In2TiF6 (C2/m, No. 12), +3% [001]/[010] shear strain; PBEsol; minimum optical phonon frequency ω_min at the Γ point (imaginary modes negative) 31.14 1/cm; average high-frequency dielectric constant 4.008; directionally averaged long-wavelength refractive index 2.002
Ta5Mn (P4/mmm); HSEsol; minimum optical phonon frequency ω_min at the Γ point (imaginary modes negative) 70.45 1/cm
ScAl2 (P6/mmm, No. 191); HSE06; minimum optical phonon frequency ω_min at the Γ point (imaginary modes negative) 147.6 1/cm
Ba2ZrTiN4 (P4mm, No. 99), under biaxial strain of +1.2% in the (001) plane; MACE-MPA-0 (machine-learned potential); minimum optical phonon frequency ω_min at the Γ point (imaginary modes negative) 73.05 1/cm
CuIn (P6_3/mmc, No. 194), +3% [1-100] uniaxial strain, lateral dimensions fixed; PBEsol; minimum optical phonon frequency ω_min at the Γ point (imaginary modes negative) 98.77 1/cm
CdAlSbSe (R3m, No. 160), under biaxial strain of -1% in the (0001) plane; optB88-vdW; minimum optical phonon frequency ω_min at the Γ point (imaginary modes negative) 42.12 1/cm
ScIn3GaN5 (R3m, No. 160), under biaxial strain of -2.25% in the (0001) plane; PBEsol; minimum optical phonon frequency ω_min at the Γ point (imaginary modes negative) 46.44 1/cm
MgCdSc8Zr2 (I4/mmm), -0.8% biaxial strain in the (110) plane; PET-OMat-S (machine-learned potential); minimum optical phonon frequency ω_min at the Γ point (imaginary modes negative) 67.50 1/cm
GaAl5PAs5 (P3m1), +1.2% biaxial strain in the (0001) plane; r²SCAN; minimum optical phonon frequency ω_min at the Γ point (imaginary modes negative) 45.33 1/cm; average high-frequency dielectric constant 8.572; directionally averaged long-wavelength refractive index 2.928
ZnTiN2 (I-42d, No. 122), +1.12% [001]/[100] shear strain; r²SCAN; minimum optical phonon frequency ω_min at the Γ point (imaginary modes negative) 158.1 1/cm; average high-frequency dielectric constant 7.405; directionally averaged long-wavelength refractive index 2.721
SrCaS2O8 (P-3m1, No. 164); HSE06; minimum optical phonon frequency ω_min at the Γ point (imaginary modes negative) -56.09 1/cm
IrAgCuGa (F-43m, No. 216); PET-OMAD-S (machine-learned potential); minimum optical phonon frequency ω_min at the Γ point (imaginary modes negative) 127.7 1/cm